Simulation summary

1. orthorhombic HFeO₂ (Pmn2₁, No. 31), +1.6% (001) biaxial strain: PBEsol length of lattice vector a 2.822 angstrom, lattice parameter b 4.270 angstrom, c 4.646 angstrom, density 5.270 g/cc, average nearest-neighbor distance 1.358 angstrom, perpendicular strain ε_⊥ along the (001) normal -1.017 % [measured: unstrained HFeO2 (goethite (α), Pnma): density = 4.3 g/cm³]
2. La3LuO6 (Cm): MACE-MPA-0 (machine-learned potential) ΔH_f -3.61 eV per atom